First-principles data

Q: What does GFN1-xTB (tight binding) give for ordered Sn0.5Si0.1Ge0.4 (Cm)?
A: The formation energy referenced to the Cm phases of SnGe and SnSi is -27.54 meV atom⁻¹.

Task: estimate the AM05 result for ordered Sn0.5Si0.3Ge0.2 (Cm) (remark: doubtful: it includes the strain energy of another functional's geometry).
Answer: formation energy referenced to the Cm phases of SnGe and SnSi 9.116 meV atom⁻¹